Simulation summary

An O atom (bonded to 1 In, 1 Ga and 2 Zn; to 1 In, 1 Ga and 1 Zn without the defect; 3.58 Å from the defect) at an O vacancy holding one H (charge -1; as H on metal; the missing O was bonded to 2 In, 1 Ga and 1 Zn; nearest metals Zn at 1.7 Å, Ga at 1.7 Å, In at 2.0 Å, In at 2.3 Å and Zn at 3.2 Å) in amorphous phase of InGaZnO$_{4}$ (3 K/ps quench) was studied in r2SCAN (remark: not checked against measurements; a learned potential made the glass; it may ionize in a larger cell; metals trap two of the electrons, and in HSE06 such forms are almost never as stable as charge +1; without the cell's charged background, about 0.2 eV higher per unit of positive charge; with the core hole its sign may differ), where its ΔE$_{B}$(O 1s, initial state) with respect to the pristine-film O average equals 0.49 eV and its O 1s binding energy shift in the initial-state approximation, relative to the same atom without the defect equals 0.38 eV.